Computed values

Formula; Symmetry; Method; Result
SrLa5N6; C2/m; r2SCAN; "strontium 4d density of states at the Fermi energy per eV per strontium atom 0.19; lanthanum 5d density of states at the Fermi energy per eV per lanthanum atom 0.14; lanthanum 4f density of states at the Fermi energy per eV per lanthanum atom 0.089; nitrogen 2p density of states at the Fermi energy per eV per nitrogen atom 1.19"
Sc5Pd2Au; I4/mcm; r2SCAN; "scandium 3d density of states at the Fermi energy per eV per scandium atom 1.00; palladium 4d density of states at the Fermi energy per eV per palladium atom 0.12; gold 5d density of states at the Fermi energy per eV per gold atom 0.071"
MgGa4Al; P-6m2; r2SCAN; "gallium 4s density of states at the Fermi energy per eV per gallium atom 0.068; gallium 4p density of states at the Fermi energy per eV per gallium atom 0.25; aluminum 3p density of states at the Fermi energy per eV per aluminum atom 0.15"
Y3Fe4B4C3; I4/mmm; r2SCAN; "yttrium 4d density of states at the Fermi energy per eV per yttrium atom 0.16; iron 3d density of states at the Fermi energy per eV per iron atom 0.57; boron 2p density of states at the Fermi energy per eV per boron atom 0.12; carbon 2p density of states at the Fermi energy per eV per carbon atom 0.14"
FeNi9In2; P4/mmm; r2SCAN; "iron 3d density of states at the Fermi energy per eV per iron atom 0.17; nickel 3d density of states at the Fermi energy per eV per nickel atom 0.57; indium 5s density of states at the Fermi energy per eV per indium atom 0.078; indium 5p density of states at the Fermi energy per eV per indium atom 0.15"
Mg2Ga6Ge; Immm; r2SCAN; "gallium 4s density of states at the Fermi energy per eV per gallium atom 0.11; gallium 4p density of states at the Fermi energy per eV per gallium atom 0.26; germanium 4s density of states at the Fermi energy per eV per germanium atom 0.067; germanium 4p density of states at the Fermi energy per eV per germanium atom 0.33"
Y4GaSbTe2; P2/m; r²SCAN+rVV10; tellurium 5p density of states at the Fermi energy per eV per tellurium atom 0.054
Sr2CaYTe4; P2/m; r²SCAN+rVV10; "strontium 4d density of states at the Fermi energy per eV per strontium atom 0.32; calcium 3d density of states at the Fermi energy per eV per calcium atom 0.22; yttrium 4d density of states at the Fermi energy per eV per yttrium atom 1.12; tellurium 5s density of states at the Fermi energy per eV per tellurium atom 0.002; tellurium 5p density of states at the Fermi energy per eV per tellurium atom 0.039"
MoRh5Zn4; P4/mmm; r2SCAN; "molybdenum 4d density of states at the Fermi energy per eV per molybdenum atom 1.06; rhodium 4d density of states at the Fermi energy per eV per rhodium atom 0.65; zinc 3d density of states at the Fermi energy per eV per zinc atom 0.019"
MgVPd2; P4/mmm; r2SCAN; "vanadium 3d density of states at the Fermi energy per eV per vanadium atom 1.19; palladium 4d density of states at the Fermi energy per eV per palladium atom 0.18"
Zr3NiPt2Zn2Al; Amm2; r2SCAN; "zirconium 4d density of states at the Fermi energy per eV per zirconium atom 0.88; nickel 3d density of states at the Fermi energy per eV per nickel atom 0.46; platinum 5d density of states at the Fermi energy per eV per platinum atom 0.18; zinc 3d density of states at the Fermi energy per eV per zinc atom 0.012; aluminum 3p density of states at the Fermi energy per eV per aluminum atom 0.49"
CaLa3Al8; R3m; r2SCAN; "calcium 3d density of states at the Fermi energy per eV per calcium atom 0.51; lanthanum 5d density of states at the Fermi energy per eV per lanthanum atom 0.99; lanthanum 4f density of states at the Fermi energy per eV per lanthanum atom 0.12; aluminum 3p density of states at the Fermi energy per eV per aluminum atom 0.45"
Y4Sc3Rh2; C2/m; r2SCAN; "yttrium 4d density of states at the Fermi energy per eV per yttrium atom 0.99; scandium 3d density of states at the Fermi energy per eV per scandium atom 0.77; rhodium 4d density of states at the Fermi energy per eV per rhodium atom 0.16"
In4SbS8; Cm; r²SCAN+rVV10; "indium 5s density of states at the Fermi energy per eV per indium atom 0.001; indium 5p density of states at the Fermi energy per eV per indium atom 0.002; antimony 5s density of states at the Fermi energy per eV per antimony atom 0.087; antimony 5p density of states at the Fermi energy per eV per antimony atom 0.054; sulfur 3p density of states at the Fermi energy per eV per sulfur atom 0.055"
La2Rh7P4; Pmn21; r2SCAN; "lanthanum 5d density of states at the Fermi energy per eV per lanthanum atom 0.37; lanthanum 4f density of states at the Fermi energy per eV per lanthanum atom 0.064; rhodium 4d density of states at the Fermi energy per eV per rhodium atom 0.51; phosphorus 3p density of states at the Fermi energy per eV per phosphorus atom 0.26"
multilayer Ti3C2 MXene; -; r2SCAN; "titanium 3d density of states at the Fermi energy per eV per titanium atom 0.41; carbon 2p density of states at the Fermi energy per eV per carbon atom 0.035"